{"formula": "NiAl6TiO12", "sg": "R3", "xc": "DFT-r2SCAN", "formation energy per atom [eV atom⁻¹]": -3.08}
{"formula": "GaTeI", "sg": "Pnma", "case": "(010) facet", "xc": "r2SCAN+D4", "VBM depth below vacuum [eV]": 6.00}